Calculated properties

chalcopyrite CuBSe2 (I-42d) (+1% biaxial strain in the (100) plane, other dimensions held) was studied in DFT-r2SCAN, where its median photon energy of the optical transitions equals 4.966 eV, its E(ε) − E(0) equals 2.158 meV/atom and its average in-plane stress (tensile positive) equals 2.103 GPa. Within mBJ, BaAgPSe4 (I-4) (lattice fixed to that of BaAgPS4) is found to have a median photon energy of the optical transitions of 5.937 eV. La2PbHfO6 (lanthanum lead hafnium oxide) (R3) (lattice fixed to that of La2PbTiO6) was studied in DFT-r2SCAN, where its median photon energy of the optical transitions equals 7.802 eV. Within HSE06+BSE, NaZrPO5 (C2/c) ((001) in-plane biaxial strain of +3.6%) is found to have a median photon energy of the optical transitions of 8.762 eV. Within rev-vdW-DF2, MgIn2SnO6 (magnesium indium tin oxide) (P-3m1) (lattice fixed to that of MgGa2SnO6) is found to have a median photon energy of the optical transitions of 6.571 eV. Within DFT-r2SCAN, SbSeBr (P3m1) is found to have a median photon energy of the optical transitions of 3.917 eV. Sc6TeO12 (R-3) (external pressure of 4 GPa) was studied in DFT-PBEsol, where its median photon energy of the optical transitions equals 8.080 eV. In2GaAlN4 (Amm2) (+0.5% uniaxial strain along [100]) was studied in HSE06+BSE, where its median photon energy of the optical transitions equals 6.164 eV. scheelite calcium tungsten oxide ([110], [001] shear strain component = +6.75%) was studied in DFT-r2SCAN, where its median photon energy of the optical transitions equals 8.781 eV, its E(ε) − E(0) equals 6.284 meV/atom and its shearing stress equals 2.235 GPa. Within rev-vdW-DF2, 2H-tungsten telluride (-1.5% [11-20] uniaxial strain) is found to have a median photon energy of the optical transitions of 3.344 eV, an E(ε) − E(0) of 2.425 meV/atom and a stress along the uniaxial loading direction (positive for tension) of -2.044 GPa. Ba3Ga3Si2SbO14 (P321) was studied in TASK, where its median photon energy of the optical transitions equals 13.10 eV. Within DFT (LDA), CO (Pnma) (at 0.5 GPa) is found to have a median photon energy of the optical transitions of 10.22 eV.